First-principles data

- Hf0.5Zr0.5O2 (polar orthorhombic, No. 29) doped with Gd on 6.25% of cation sites and F on 3.12% of anion sites, stress-free, one quasi-random Hf15Zr15Gd2O62F2 cell, single domain, axis 1 the long one and 3 along the polarization as counted from fluorite: r2SCAN+rVV10 (remark: not checked against measurements) piezoelectric constant d33 -2.5 pm/V, piezoelectric constant d31 -2.3 pm/V, piezoelectric constant d32 -2.4 pm/V, piezoelectric constant d15 -2.7 pm/V, piezoelectric constant d24 7.7 pm/V, piezoelectric constant d33,f of a clamped film (along c) -4.09 pm/V
- intermediate in the gas-phase ligand metathesis RhCl3 + BH3 → RhHCl2 + BH2Cl, singlet, with both the old and the new bonds: ωB97X-D3(BJ) Rh-B distance (additional bond between the two reactants) 2.03 Å, Rh-B Mayer bond order (additional bond between the two reactants) 0.49, Rh-H distance (additional bond between the two reactants) 1.81 Å, Rh-H Mayer bond order (additional bond between the two reactants) 0.29, total Hirshfeld charge on the first reactant's atoms 0.03 e
- an extra Al atom in amorphous sp²-bonded BN, mean over cells' lowest sites: DFT-r2SCAN (remark: not checked against measurements; the glass is a bond-switching model; a charge between them is left out, as it didn't stay on the guest; inside a band) transition level above valence band (+3/+1) -0.74 eV
- the reaction AlCl3* → AlCl2* + Cl* on Al-terminated Al3Ta(110): harmonic transition-state theory on RPBE//rev-vdW-DF2 log10 of the forward rate constant in s⁻¹ (200 °C) 8.5, log10 of the forward rate constant in s⁻¹ (300 °C) 9.3, log10 of the forward rate constant in s⁻¹ (400 °C) 9.9, log10 of the backward rate constant in s⁻¹ (300 °C, per site at unit coverages) 12.0, log10 of the reaction probability per collision from the gas (300 °C) 0.0
- atomic Cl adsorbed on α-cristobalite SiO2(101) with 4.9 OCH3 per nm², coverage 0.61 per nm², reacted: CH3Cl (with CH3 from the surface, unbound): ωB97M-V//r2SCAN+rVV10 (remark: not checked against measurements; other products may be lower) reactive adsorption energy from the gas (negative if exothermic) -0.68 eV
- gas-phase reaction BHBr2 → BHBr + Br: a collision-limit estimate on ωB97M(2)//PBE0-D3(BJ) with Lindemann falloff (remark: not checked against measurements) log10 of an upper bound on the rate constant in s⁻¹ (300 °C, in 100 Pa of N2) -26.6
- reaction MoH2Cp2* + O* → MoH2(Cp)* + cyclo[CH(O)CHCHCHCH]* on Mo(110): optB88-vdW//rev-vdW-DF2 (remark: the same calculation in rev-vdW-DF2 missed its lab check; a lower minimum lies just before the saddle) activation barrier from the separately adsorbed reactants 0.96 eV
- dissociative electron capture by gaseous CF3CH2CH3 to give CF3CH2CH2 + H⁻, parent molecule: 1,1,1-trifluoropropane: r2SCAN-D4//ωB97X-D3(BJ) (remark: not checked against measurements) thermochemical threshold energy at 0 K 3.45 eV
- amorphous indium-gallium oxide (3:1 In:Ga), Ga atom (bonded to 4 O; 2.75 Å from the defect) at interstitial H (charge -1; as H on metal; nearest metals In at 1.9 Å, In at 2.0 Å, Ga at 2.8 Å, Ga at 3.2 Å and In at 3.4 Å): DFT-r2SCAN (remark: such values missed their lab check; a learned potential made the glass; usually not the lowest form at this charge) quadrupole coupling C_Q of ⁷¹Ga 14.4 MHz, field-gradient asymmetry η 0.82
- gaseous HfO2⁺, doublet, cation of: hafnium dioxide: ωB97X-D3(BJ) harmonic wavenumber (mode 1 of 3 in ascending order) 196 cm-1, harmonic wavenumber (mode 2 of 3 in ascending order) 606 cm-1, harmonic wavenumber (mode 3 of 3 in ascending order) 1000 cm-1
- tetragonal BePd2 (space group I4/mmm): r2SCAN + Boltzmann transport with electron-phonon scattering (remark: this method missed its lab check on Hall coefficients for a constant mean free path) ordinary weak-field Hall coefficient at 295 K (negative if electron-like) (field along a) -0.792 ×10⁻¹⁰ m³/C, ordinary weak-field Hall coefficient at 295 K (negative if electron-like) (field along c) 0.121 ×10⁻¹⁰ m³/C, ordinary weak-field Hall coefficient at 295 K (negative if electron-like) (averaged over directions) -0.488 ×10⁻¹⁰ m³/C, phonon-limited Hall mobility at 295 K (from the means over directions) 15 cm²/(V s)
- amorphous gallium-zinc oxide (2:1 Ga:Zn), O atom (bonded to 3 Ga at 1.88 to 1.92 Å), defect-free, quenched sample 2: LAK on r2SCAN geometries (remark: such values missed their lab check; a learned potential made the glass) quadrupole coupling C_Q of ¹⁷O 5.80 MHz
- the reaction cyclo[C(CH2CH3)(SiH)CHCHCHCH]* → (EtCp)* + SiH* on Ru/Si-terminated CsCl-type RuSi(110): harmonic transition-state theory on RPBE//rev-vdW-DF2 log10 of the forward rate constant in s⁻¹ (200 °C) 7.3, log10 of the forward rate constant in s⁻¹ (300 °C) 8.4, log10 of the forward rate constant in s⁻¹ (400 °C) 9.2, log10 of the backward rate constant in s⁻¹ (300 °C, per site at unit coverages) 10.9
- low-density a-InGaZnO4 (ρ = 5.53 g/cm³), O atom (bonded to 1 In, 1 Ga and 1 Zn; to 1 In, 1 Ga and 2 Zn without the defect; 2.67 Å from the defect) at an O vacancy holding one H (charge +1; as H on metal; the missing O was bonded to 1 In and 2 Zn; nearest metals Zn at 1.5 Å, Zn at 1.6 Å, In at 2.5 Å, Ga at 2.9 Å and Zn at 3.4 Å): LAK on r2SCAN geometries (remark: such values missed their lab check; a learned potential made the glass) quadrupole coupling C_Q of ¹⁷O 3.48 MHz
- Si-terminated NiSi2(111) slab with adsorbed cyclo[C(CH2CH3)(SiH2)CHCHCHCH]: rev-vdW-DF2 (remark: this method missed its lab check) formation energy (against CH4(g), SiH4(g) and H2(g)) 5.89 eV
- a-HfO2-coated a-InGaZnO4, added F atom (bonded to 1 Zn at 2.00 Å, 1 Ga at 2.13 Å and 1 Hf at 2.30 Å; 0.8 Å into the amorphous InGaZnO4 from the interface) at an O vacancy with added F (charge +1; 0.8 Å into the amorphous InGaZnO4 from the interface) in a stack: DFT-HSE06 (remark: one small model of the interface; includes a wider rearrangement of the stack; atoms move off their sites) intrinsic-atomic-orbital (IAO) charge of F (ground state) -0.60 e
- ferroelectric orthorhombic hafnium oxide, nitrogen incorporated on the oxygen sublattice neighboring aluminum incorporated on the hafnium sublattice (N_O–Al_Hf), in its lowest form at each charge: DD-r2SCAN (remark: the supercell may bias an open shell's anisotropy; not checked against measurements) lowest principal value of the elastic dipole (positive if it expands the crystal) (charge +3, Fermi level at the valence band top) -1.2 eV, middle principal value of the elastic dipole (positive if it expands the crystal) (charge +3, Fermi level at the valence band top) 1.9 eV, highest principal value of the elastic dipole (positive if it expands the crystal) (charge +3, Fermi level at the valence band top) 7.3 eV
- Sc-alloyed GaN in the layered hexagonal phase (layers held flat, 33.3% Sc on cation sites, ordered in full columns along c), stress-free, Ga32Sc16N48 cell: HSE06 on r2SCAN+rVV10 geometries (remark: not checked against measurements) highest filled level relative to the wurtzite phase's (aligned at the anions) 0.91 eV, lowest empty level relative to the wurtzite phase's (aligned at the anions) -0.22 eV
- single Rh adatom on a pseudomorphic Rh monolayer on Ir(111): transition-state theory on PBEsol with r2SCAN+rVV10's prefactor (remark: not checked against measurements; functionals disagree on its spin; the added element's arrangement is assumed; only a scale, as the barrier is under 3 kT) rate per path of hopping in the easiest direction (400 °C) 1.3e+11 s⁻¹
- wurtzite aluminum nitride (space group P6_3mc), nitrogen on the aluminum site (N_Al), charge -2, spin 1, about Cs symmetry: PBEsol on HSE06 geometries (remark: such values missed their lab check; not corrected for spin contamination; values under 150 MHz may be the supercell's) zero-field splitting D (spin-spin part only) 28108 MHz, size of the zero-field splitting E (spin-spin part only) 9 MHz
- AlMe3 adsorbed on bare bixbyite In2O3(111), coverage 0.56 per nm², intact: HSE06-D3//r2SCAN+rVV10 (remark: not checked against measurements; counts from the monomer, though the vapour can be largely dimers; at best metastable, as a reacted form is lower in r2SCAN+rVV10) adsorption energy (negative if bound) -2.53 eV
- CoSi2 (space group Fm-3m), interstitial Nb: RPBE + defect scattering theory (remark: not checked against measurements) residual resistivity in the dilute limit 9.54 μΩ cm per at.%
- reaction Al(C2H5)3Cl* + Ti(N(CH3)2)2Cl* → Ti(N(CH3)2)2(C2H5)Cl* + Al(C2H5)2Cl* on Al-terminated γ-TiAl(110): harmonic transition-state theory on rev-vdW-DF2 (remark: this method missed its lab check on barriers; DFT didn't follow the whole path) log10 of the forward rate constant in s⁻¹ (200 °C, per site at unit coverages) -0.2, log10 of the forward rate constant in s⁻¹ (300 °C, per site at unit coverages) 2.0, log10 of the forward rate constant in s⁻¹ (400 °C, per site at unit coverages) 3.5, log10 of the backward rate constant in s⁻¹ (300 °C, per site at unit coverages) 1.6
- N/Ru(0001) at 0.25 ML coverage: RPBE (remark: the added element's arrangement is assumed) work function 5.1 eV